Calculated properties

Within r2SCAN, Ga2TeS2 (I41md) is found to have a Fröhlich effective mass for holes of 2.2 mₑ and a Fröhlich effective mass for electrons of 0.41 mₑ.
TiCr2 (Fd-3m) was studied in r2SCAN, where its T_c assuming an effective Coulomb repulsion μ* of 0.10 equals 0.00 K and its T_c assuming an effective Coulomb repulsion μ* of 0.16 equals 0.00 K.